Calculations on HfSnO$_{4}$ (110) (I4$_{1}$md) (7.2 Å thick film) with LAK (remark: doubtful: it includes the strain energy of another functional's geometry) yield a surface energy of 1.56 J/m².